NbAu<sub>7</sub> (Im-3m), at the lattice parameters of FeAu<sub>7</sub> by r2SCAN meta-GGA -> density of states within about 0.2 eV of the Fermi energy 1.209 states/eV per atom
Fe<sub>2</sub>CoPd (P4/mmm), -1% equibiaxial strain in (001) by DFT (PBE) -> density of states within about 0.2 eV of the Fermi energy 0.790 states/eV per atom, ⟨v<sub>F</sub>⟩ 3.236 10⁵ m/s, spin polarization around the Fermi energy -62.34 %, largest local spin magnetic moment μ<sub>spin</sub> 2.809 Bohr magnetons
Mn<sub>2</sub>AuAl (Pmmm), -1.5% equibiaxial strain in (001) by DFT (PBE) -> density of states within about 0.2 eV of the Fermi energy 0.767 states/eV per atom, ⟨v<sub>F</sub>⟩ 3.119 10⁵ m/s, spin polarization around the Fermi energy -51.32 %, largest local spin magnetic moment μ<sub>spin</sub> 3.193 Bohr magnetons
PtAg (P-6m2), ε_[0001] = +1.5%, uniaxial by DFT (PBE) -> density of states within about 0.2 eV of the Fermi energy 0.385 states/eV per atom, ⟨v<sub>F</sub>⟩ 8.908 10⁵ m/s
Nb<sub>2</sub>W<sub>2</sub>Mo<sub>3</sub> (R3m), at 20 gigapascals by r²SCAN+rVV10 -> density of states within about 0.2 eV of the Fermi energy 0.710 states/eV per atom
In<sub>2</sub>Al<sub>3</sub>N<sub>2</sub>As<sub>3</sub> (R3m), at 2 gigapascals by DFT (PBEsol) -> density of states within about 0.2 eV of the Fermi energy 0.077 states/eV per atom
PbGe (F-43m) by AM05 -> density of states within about 0.2 eV of the Fermi energy 0.174 states/eV per atom, ⟨v<sub>F</sub>⟩ 8.029 10⁵ m/s
CoNiCu2 (Pmm2), +1.5% uniaxial strain along [001] by DFT (PBEsol) -> density of states within about 0.2 eV of the Fermi energy 1.075 states/eV per atom, ⟨v<sub>F</sub>⟩ 2.443 10⁵ m/s, spin polarization around the Fermi energy -63.22 %, largest local spin magnetic moment μ<sub>spin</sub> 1.667 Bohr magnetons
nickel monoaluminide (P-6m2) by DFT (PBEsol) -> density of states within about 0.2 eV of the Fermi energy 0.367 states/eV per atom, ⟨v<sub>F</sub>⟩ 6.419 10⁵ m/s
CrMoN<sub>2</sub> (P-3m1) by AM05 -> density of states within about 0.2 eV of the Fermi energy 0.645 states/eV per atom
Nb<sub>2</sub>AlC MAX phase, +1.6% equibiaxial strain in (11-20) by DFT (PBE) -> density of states within about 0.2 eV of the Fermi energy 0.411 states/eV per atom
NiCu<sub>4</sub> (C2/m), -0.5% equibiaxial strain in (100) by r2SCAN meta-GGA -> density of states within about 0.2 eV of the Fermi energy 0.409 states/eV per atom
HfTiSi<sub>4</sub> (Amm2), ε_[100] = -0.75%, uniaxial by LDA (VWN) -> density of states within about 0.2 eV of the Fermi energy 0.242 states/eV per atom
RuNi2Si6 (P-3m1), +1.5% shear strain between [11-20] and [1-100] by DFT (PBE) -> density of states within about 0.2 eV of the Fermi energy 0.257 states/eV per atom, ΔE vs. the undeformed cell 0.457 meV per atom, σ<sub>shear</sub> 0.694 GPa
GeSiCSn (Pmm2) by MS2 -> density of states within about 0.2 eV of the Fermi energy 0.326 states/eV per atom, ⟨v<sub>F</sub>⟩ 7.692 10⁵ m/s
Hf<sub>5</sub>Al<sub>2</sub>C<sub>3</sub> (R-3m) by r2SCAN meta-GGA -> density of states within about 0.2 eV of the Fermi energy 0.238 states/eV per atom